Computed values

amorphous SiO2 with 4.1 F atoms/nm², band of the Si-F stretch of F bonded to Si (4 modes per cell), 1.5 nm² cell / r2SCAN+rVV10 (remark: one small patch, and a learned potential made the glass) / avg. bond length (stretching bonds): 1.571 angstrom / interatomic force constant along the bond axis, from the Cartesian Hessian: 33.4 eV/Å²
AlP (aluminum phosphide) in F-43m, no. 216, in tension along [110], other stresses relaxed / r2SCAN / volume change at 15% tensile strain: 5.5 % / volume change at 17.5% tensile strain: 6.0 % / volume change at 20% tensile strain: 6.3 % / volume change at 22.5% tensile strain: 6.4 % / volume change at 25% tensile strain: 6.2 % / volume change at 27.5% tensile strain: 5.0 %
first intermediate in the aqueous cleavage of the Si-Si bond of SiF3-SiH3 (a cluster model of silicon) by water (helped by NH3), 3 further explicit waters, etchant at 1 mol/L, associative path; at this point: adduct / B3LYP-D4/C-PCM / Si–Si distance to the leaving group: 2.347 angstrom / length of the new Si-O bond: 1.668 angstrom / angle of the new bond relative to the bond to the leaving group: 125 degrees
alpha-alumina in R-3c, no. 167, Ge_{Al}–Ge_{Al} pair, in its lowest form at each charge / DD-r2SCAN (remark: the pair may not be bound; its two charges lie on unlike sites or axes; not checked against measurements) / (-2/0) transition level above the valence band: 7.51 eV / dε(0/-2)/dP, referenced to the VBM: 37 meV/GPa / pressure dependence of the (0/-2) level depth below E_C, d(E_C − E_T)/dP: 13 meV/GPa
the reaction Mo((CH3)3CN)2(N(CH3)2)2* → Mo((CH3)3CN)(N(CH3)2)2* + (CH3)3CN* on Mo(321) precovered with 5.4 CO per nm², 1.67 nm² cell / RPBE//rev-vdW-DF2 (remark: the barrier may be far too high, as the path may not begin at the reactant's lowest pose; the layer rearranges into a higher form than its reference, and a lower one may exist; the reactant is unbound in this method, so this means little) / barrier height from the adsorbed reactant to the transition state: 0.94 eV
H/Ge(100)-(2×1) with H-Ge-Ge-H dimers, etch step (*Ge)2(*GeH)Ge• + HF(g) → (*Ge)2(*GeH)GeF + H(g) (the dangling bond taking F from HF), 1.28 nm² cell / HSE06-D3(BJ)//r2SCAN+rVV10 (remark: its k-points omit Γ, so the gap may be too wide) / calculated HOMO–LUMO gap of the thin slab before the step, including surface states: 1.09 eV / E_HOMO − E_vac of the slab before reaction: -5.12 eV / E_LUMO − E_vac of the slab before reaction: -4.03 eV / calculated post-step slab gap (thin slab, incl. surface states, free of gaseous products): 1.75 eV / highest occupied energy level of the slab relative to vacuum after the reaction step and removal of any gaseous product: -5.41 eV / E_LUMO of the reacted slab (E_vac = 0, any gas product removed): -3.66 eV
BeTe in F-43m / r2SCAN / net Bader charge of Te on the site with 4 Be nearest neighbors: -1.53 e / net Bader charge of Be on the site with 4 Te nearest neighbors: 1.53 e
the gas-phase protolysis W(CH3O)2Br3 + CH3OH → W(CH3O)3Br2 + HBr / PBE0-D3(BJ)//ωB97X-D3(BJ) (remark: the same calculation in ωB97M-V missed its lab check on transition metals' reaction enthalpies; strong spin-orbit coupling is left out) / enthalpy of reaction at 298 K: 18.8 kJ/mol
amorphous indium gallium zinc oxide with an atomic ratio of In:Ga:Zn = 1:1:4, Zn atom (bonded to 4 O; 3.77 Å from the defect) at interstitial H (charge +1; as a hydroxyl; nearest metals Zn at 2.3 Å, Ga at 2.6 Å, Ga at 2.7 Å, In at 2.9 Å and Zn at 2.9 Å) / HSE06 on r2SCAN geometries (remark: such values missed their lab check; a learned potential made the glass) / C_Q(⁶⁷Zn): -22.4 MHz
bare (001) surface of C54-TiSi2, N atom (bonded to H, C and Si, and to Si of the surface) of intact adsorbed SiH2(NHtBu)2, coverage 0.64 per nm² / r2SCAN ΔSCF on r2SCAN+rVV10 geometries (remark: not checked against measurements; the thin slab distorts; the surface is metastable, as it has a lower form; at best metastable, as a reacted form is lower) / core-level N 1s binding-energy shift (relative to N bonded to H, C and Si in gaseous SiH2(NHtBu)2, after adding the adsorbate-free surface's work function): -0.67 eV / initial-state part of the N 1s shift (relative to N bonded to H, C and Si in gaseous SiH2(NHtBu)2, after adding the adsorbate-free surface's work function): 2.04 eV / final-state (screening) part of the N 1s shift (relative to N bonded to H, C and Si in gaseous SiH2(NHtBu)2, after adding the adsorbate-free surface's work function): -2.71 eV
gaseous MnEt(CO)4⁻, rearranged, anion of: tetracarbonyl(ethyl)manganese / ωB97M-V//ωB97X-D3(BJ) / ground-state 2S + 1 value: 2
the reaction Al(CH3CH(CH2)CH3)F2* → Al(CH3CH(CH2)CH3)F* + F* on Al-terminated D023-ZrAl3(110) / r2SCAN+rVV10//rev-vdW-DF2 (remark: this method puts whole depositions too far uphill) / reaction energy with each species adsorbed separately: 0.30 eV
gaseous CuCl(SMe2), name: chloro(dimethyl sulfide)copper / binary-encounter-Bethe (BEB) theory on G0W0 levels//ωB97X-D3(BJ) (remark: not checked against measurements) / maximum of the total ionization cross section σ_ion(E) for electron collisions: 16.2 Å² / electron energy at the ionization cross section maximum: 86 eV
amorphous In-Zn mixed oxide with a molar In-to-Zn ratio of 1:2, O atom (neighbours Zn at 1.96 Å (which has 4 O), Zn at 2.05 Å (4 O), In at 2.22 Å (6 O), In at 2.24 Å (5 O)), defect-free, quenched sample 1, 1 eV broadening, energy scale calibrated to ZnO's measured peak / LAK with a full core hole on r2SCAN geometries (remark: not checked against measurements; a learned potential made the glass) / O K-edge σ_abs at peak 1 of 2: 0.80 Mb / O K-edge absorption cross section at the 2nd of 2 peaks: 0.85 Mb
gas-phase oxidative-addition pathway from Pt(CH3)2(CO)2 + H2O to PtH(CH3)2(OH)(CO)2 / ωB97X-D3(BJ) (remark: the path may end in a higher isomer of the product) / change in entropy from reactants to products at 298 K and 1 bar: -143.0 J/(mol K) / change in zero-point energy on reaction: 5.0 kJ/mol
BN in F-43m, C on N's site next to a vacancy of B, charge 0, spin 1, about C3v symmetry, nucleus: N with 3 B at 1.53 Å, with the most spin, mean of 3 alike / HSE06 / nitrogen-14 hyperfine interaction tensor eigenvalue closest to zero: 10.2 MHz / ¹⁴N A-tensor eigenvalue of intermediate magnitude: 10.5 MHz / ¹⁴N HFC tensor principal value of greatest magnitude: 55.6 MHz / core-polarization contribution to the ¹⁴N isotropic hyperfine coupling constant: -15.1 MHz
protolytic elimination of CH4 from GaH(CH3)2 + H2 to form GaH2(CH3) in the gas phase / ωB97M-V//ωB97X-D3(BJ) (remark: this method missed its lab check on activation energies) / singlet TS enthalpy relative to isolated reactants (T = 298 K): 134.8 kJ/mol
GeSi₃ in No. 115, Ce at the Ge position, an ordered alloy, with the pure elements as reservoirs / rev-vdW-DF2 with HSE06 band edges (remark: not converged with the cell's size; not checked against measurements) / E_form (E_F at midgap): 2.60 eV / favoured charge state with the Fermi energy at the middle of the band gap: 0.00 e
ordered Hf0.5Zr0.5O2 in Pc, no. 7, H_{i}–C_{O} pair, on the O site with 2 Hf + 1 Zr neighbours at a mean 2.11 Å, net spin 1 μB at charge +2 and 0 μB at charge +1, in a metastable form at charge +1 / DD-r2SCAN (remark: it has rearranged away from the named sites; one charge is never the lowest (negative U); the host also self-traps holes; such values missed their lab check) / vertical optical emission energy, defect to valence band, charge +1 before capture: 1.64 eV / vertical optical transition energy for hole ionization at q = +2: 3.90 eV
In2O3 with an amorphous structure, reaction In-O + H2 → In-H + H-O of one molecule with one In-O bond, at one 2.23 Å bond picked as typical, with the attacked In bonded to 6 O, and the leaving O to 4 In at angles of 101°, 103° and 114° to the bond / rev-vdW-DF2 on r2SCAN+rVV10 geometries (remark: barely checked against measurements; a learned potential made the glass; probably about 0.2 eV too low, to judge by coupled cluster on molecules; the search is unsure in glasses with a metal; reducing the cations instead may be far more favourable) / E_TS (vs. free gas + empty glass): 1.80 eV
Co substituting for one Cu atom in the first layer of the Cu(100) surface / r2SCAN+rVV10 on rescaled rev-vdW-DF2 geometries (remark: the same calculation in rev-vdW-DF2 missed its lab check on pure metals) / energy change on replacing one Cu with Co (solid Cu and ferromagnetic solid Co reservoirs): 0.65 eV
monoclinic zirconia in P21/c, no. 14, H_{i}–Y_{Zr} pair, in its lowest form at each charge / HSE06 (remark: the pair may not be bound; not checked against measurements) / ΔV_rel (q = -2, E_F = E_V): 11.3 Å^3 / charge-state -2 relaxation volume, Fermi level pinned to the conduction band edge: 12.4 Å^3 / dΔE_f/dε for (001) in-plane biaxial strain (positive in tension), q = -2, ε_F = 0 at the VBM: -207 meV/% / strain coefficient of the formation energy for uniaxial stress along [100], tension positive, charge state q = -2, E_F = VBM: -152 meV/%
transition state in the aqueous oxidation of the Si-Sb bond of SiH2(OH)-SbH2 (a cluster model of antimony-doped silicon) by H2SO5, 3 further explicit waters, etchant at 1 mol/L, its parts already together, one-step oxidation; at this point: Si-O forms, Sb-O forms, Si-Sb breaks, O-O breaks and 2 H transfers / B3LYP-D4/C-PCM / length of the Si–Sb bond to the leaving group: 2.612 angstrom / absolute value of the imaginary frequency: 472 cm^-1 / d(Si–O) of the forming bond: 2.079 angstrom / ∠(forming bond, bond to LG): 85 degrees
amorphous In-Ga oxide (In:Ga = 3:1), O atom (bonded to 3 In and 1 Ga; 3.05 Å from the defect) at interstitial H (charge +1; as a hydroxyl; nearest metals In at 2.5 Å, In at 2.7 Å, In at 2.9 Å, In at 3.0 Å and In at 3.1 Å) / r2SCAN (remark: such values missed their lab check; a learned potential made the glass) / ¹⁷O quadrupolar coupling constant C_Q: 2.82 MHz / electric-field-gradient (EFG) asymmetry η: 0.80